DFT results

niobium tetrachloride in C2/m, p-type carriers; r²SCAN+SOC (remark: The undoped crystal's own electrons and holes change the coefficient by 10 μV/K or more up to 10¹⁹ per cm³ at 900 K, and the second set's often at heavier doping and lower temperature too. Those values, of which some even have their sign reversed, hang on the gap, and on giving electrons and holes the same relaxation time. r2SCAN usually makes a gap too narrow. HSE06 gives these bands a gap of 2.02 eV; The holes are so heavy that they may hop rather than move in bands, which the calculation assumes); largest ratio of power factor to scattering time at room temperature 1.6 ×10¹⁰ W/(m K² s); largest ratio of power factor to scattering time at 600 K 0.85 ×10¹⁰ W/(m K² s); largest ratio of power factor to scattering time at 900 K 0.57 ×10¹⁰ W/(m K² s)